Simulation summary

[HSE06] K2CaH4 in I4/mmm: density = 1.472 g/cm³, mean distance to the nearest neighbour = 2.365 Å, lattice constant a = 4.415 Å, lattice constant c = 14.16 Å, mean distance from the H site to its 2 nearest neighbours = 2.345 Å
[r2SCAN] KHgBr3 in Pm-3m: density = 4.629 g/cm³, mean distance to the nearest neighbour = 3.011 Å, lattice constant a = 5.561 Å, mean distance from the K site to its 12 nearest neighbours = 3.932 Å